Simulation summary

PdAg8 intermetallic [I4/mmm], (100) surface, film 8.6 angstroms in thickness by DFT-PBEsol → workfunction 4.3 eV